First-principles data

compound; symmetry; case; functional; remark; local magnetic moment on Mo [μB]
copper; Fm3̄m, cubic; Mo solute atom at the (111) surface, unreconstructed (557) slab with close-packed, square-faceted steps and 12.4 Å terraces, Mo embedded in the outermost layer on central terrace Cu sites at 7.6 Å intervals parallel to the step; r²SCAN+rVV10 on rescaled PBEsol geometries; "relaxed with another moment than this method's; a lower electronic state may be missing"; 1.9